Computed values

Compound	Symmetry	System	Theory	Remark	Activation energy for net-transport (non-tracer) diffusion of Ta in the basal plane at 300 °C [eV]	log10 of the mass-transport (not tracer) diffusion coefficient of Ta in cm²/s at 100 °C in the basal plane	log10 of the mass-transport (not tracer) diffusion coefficient of Ta in cm²/s at 300 °C in the basal plane	log10 of the mass-transport (not tracer) diffusion coefficient of Ta in cm²/s at 400 °C in the basal plane
TaSi₂	P6₂22, no. 180	stoichiometric crystal	RPBE + transition-state theory with r²SCAN vibrations	the same calculation in r2SCAN missed its lab check on diffusion in compounds; a lower path may exist	5.79	-78.4	-51.1	-43.6